DFT results

Calculations on PbCu2O2 (space group I41/amd) with DFT (PBEsol) (remark: without LO-TO splitting) yield a top zone-centre optical mode of 602 1/cm.
With DFT (PBEsol), we obtain for orthorhombic Ir₂Nb₃Ti₃ (space group Pmm2) (remark: without LO-TO splitting) a top zone-centre optical mode of 332 1/cm.
Calculations on monoclinic C₂H₆Zn (space group P2₁/c) (at 4 GPa) with PET-OMat-S+D3(BJ) (machine-learned potential) (remark: without LO-TO splitting) yield a top zone-centre optical mode of 3100 1/cm.
With PET-OMat-S (machine-learned potential), we obtain for RhBO3 (space group R-3c) (remark: without LO-TO splitting) a top zone-centre optical mode of 1255 1/cm.
With PET-OMat-S (machine-learned potential), we obtain for orthorhombic Ni₃Rh₂ (space group Immm) (remark: without LO-TO splitting) a top zone-centre optical mode of 244 1/cm.
With SevenNet-l3i5 (machine-learned potential), we obtain for tetragonal ZrHfSi₂ (space group P4/mmm) (+3% uniaxial strain along [100], other dimensions held) (remark: without LO-TO splitting) a top zone-centre optical mode of 372 1/cm.
Calculations on tetragonal Rh₈Fe₂NbZrMg₄ (space group I4/mmm) with PET-OMat-S (machine-learned potential) (remark: without LO-TO splitting) yield a top zone-centre optical mode of 346 1/cm.
Calculations on tetragonal Ga₂NiRu₂ (space group I4mm) with MACE-MPA-0 (machine-learned potential) (remark: without LO-TO splitting) yield a top zone-centre optical mode of 196 1/cm.
Calculations on Hf4ZrVN4 (space group Cm) with MACE-MPA-0 (machine-learned potential) (remark: without LO-TO splitting) yield a top zone-centre optical mode of 582 1/cm.
Calculations on tetragonal MgCd₄S₅ (space group I4̄m2) with DFT (PBEsol) (remark: without LO-TO splitting) yield a top zone-centre optical mode of 358 1/cm.
Calculations on cubic Cr₂Ca₆O (space group Fm3̄m) with PET-OMat-S (machine-learned potential) (remark: not the ground state; without LO-TO splitting) yield a top zone-centre optical mode of 257 1/cm.
With DFT (PBEsol), we obtain for hexagonal BeRbSb (space group P6₃/mmc) (remark: without LO-TO splitting) a top zone-centre optical mode of 493 1/cm.
With PET-OMat-S (machine-learned potential), we obtain for AgCd (space group Pm-3m) (+0.75% biaxial strain in the (001) plane) (remark: without LO-TO splitting) a top zone-centre optical mode of 122 1/cm.
With DFT (PBEsol), we obtain for triclinic C₄H₁₂I₄N₂ (space group P1̄) (at 3 GPa) (remark: without LO-TO splitting) a top zone-centre optical mode of 3062 1/cm.
Calculations on tetragonal Ir₂SrSiGe (space group I4mm) with MACE-MPA-0 (machine-learned potential) (remark: without LO-TO splitting) yield a top zone-centre optical mode of 326 1/cm.
With PET-OMat-S (machine-learned potential), we obtain for K5CuP2 (space group R-3m) (remark: without LO-TO splitting) a top zone-centre optical mode of 317 1/cm.
Calculations on monoclinic Hg₂Mn₄SeTe₅ (space group Cm) with MACE-MPA-0 (machine-learned potential) (remark: without LO-TO splitting) yield a top zone-centre optical mode of 201 1/cm.
Calculations on β-Cu₂BaS₂ (-1.5% uniaxial strain along [110]) with r2SCAN meta-GGA (remark: doubtful: the differences between the cells may be largely numerical noise or rounding; without LO-TO splitting) yield a top zone-centre optical mode of 298 1/cm.
Calculations on CrAl4 (space group I4/m) with DFT (PBEsol) (remark: without LO-TO splitting) yield a top zone-centre optical mode of 403 1/cm.
Calculations on monoclinic HgAg₂SiS₃Se (space group Cm) with DFT (PBEsol) (remark: without LO-TO splitting) yield a top zone-centre optical mode of 492 1/cm.
With PET-OMat-S (machine-learned potential), we obtain for hexagonal NiInCo₄ (space group P6̄m2) (remark: without LO-TO splitting) a top zone-centre optical mode of 288 1/cm.
Calculations on orthorhombic Ir₂V (space group Cmcm) with SevenNet-0 (machine-learned potential) (remark: without LO-TO splitting) yield a top zone-centre optical mode of 251 1/cm.
Calculations on MnCo3Ni12 (space group P4/mmm) with PET-OMat-S (machine-learned potential) (remark: without LO-TO splitting) yield a top zone-centre optical mode of 282 1/cm.
With DFT (PBEsol), we obtain for MnFe2Co (space group I4/mmm) (remark: doubtful; without LO-TO splitting) a top zone-centre optical mode of 263 1/cm.
Calculations on Ta4Ru2CoCu (space group Amm2) with PET-OMat-S (machine-learned potential) (remark: without LO-TO splitting) yield a top zone-centre optical mode of 194 1/cm.
With PET-OMAD-S (machine-learned potential), we obtain for Cs2ScBr5 (space group P4/mmm) (remark: without LO-TO splitting) a top zone-centre optical mode of 250 1/cm.
Calculations on tetragonal Ru₈Cr (space group I4/mmm) with MACE-MPA-0 (machine-learned potential) (remark: without LO-TO splitting) yield a top zone-centre optical mode of 200 1/cm.
With PET-MAD-S 1.6 (machine-learned potential), we obtain for Cd5HgSSe5 (space group P3m1) (remark: without LO-TO splitting) a top zone-centre optical mode of 266 1/cm.
With r2SCAN+D3(BJ), we obtain for triclinic C₆H₂₂Br₄N₂Sn (space group P1̄) (at 4 GPa) (remark: without LO-TO splitting) a top zone-centre optical mode of 3238 1/cm.
Calculations on ZnCu7 (space group Fm-3m) with MACE-MPA-0 (machine-learned potential) (remark: without LO-TO splitting) yield a top zone-centre optical mode of 231 1/cm.
With PET-MAD-S 1.6 (machine-learned potential), we obtain for monoclinic BiCu₄Ca₂Ba₂Sb₃ (space group Cm) (remark: without LO-TO splitting) a top zone-centre optical mode of 186 1/cm.
Calculations on trigonal In₃Pt₄Y₂ (space group P3̄m1) with SevenNet-l3i5 (machine-learned potential) (remark: doubtful: it relaxed to a cell whose proportions differ from the given one's by over 8%; without LO-TO splitting) yield a top zone-centre optical mode of 170 1/cm.